Calculations on Be3Hg3SeTe5 in P3m1 with HSE yield a conduction-band effective mass of 0.10 m_e. Calculations on monoclinic C$_2$H$_8$MgN$_2$O$_4$Se$_2$ in P2$_1$/c (at a pressure of 8 GPa) with rVV10 yield a conduction-band effective mass of 0.65 m_e. With GGA-PBEsol, we obtain for Ca4MgCdP2As2 in Cm (+0.5% biaxial strain in the (001) plane) a conduction-band effective mass of 0.35 m_e. Calculations on orthorhombic Bi$_2$TeO$_6$ in Aea2 (-0.75% isotropic strain within the (001) plane) with r²SCAN yield a conduction-band effective mass of 0.49 m_e. With r²SCAN, we obtain for monoclinic K$_3$NaAu$_2$As$_2$ in Pm a conduction-band effective mass of 0.28 m_e. Calculations on Ge6SSe3Te2 in P3m1 (+3% biaxial strain in the (0001) plane) with GLLB-SC yield a conduction-band effective mass of 0.36 m_e. Calculations on chalcopyrite cadmium silicon arsenide with r²SCAN yield a conduction-band effective mass of 0.08 m_e. With TASK, we obtain for tetragonal sodium niobate (NaNbO$_3$) in P4mm ([001]–[110] shear strain: +1.8%) (remark: doubtful) a conduction-band effective mass of 0.50 m_e.